Q: What does r2SCAN+rVV10 with HSE06 band edges give for a tetragonal TiAl$_{3}$ (101) contact on rutile-type CoF$_{2}$ (101) (remark: this method failed a lab check: a barrier's change between two metals on one substrate)?
A: The electron barrier is 2.37 eV and the hole barrier is 2.60 eV.

Task: estimate the r2SCAN with HSE06 band edges result for C$_{49}$-TiSi$_{2}$ on Si (110), with segregated Pt (remark: this method failed its lab check).
Answer: electron barrier 0.78 eV and hole barrier 0.34 eV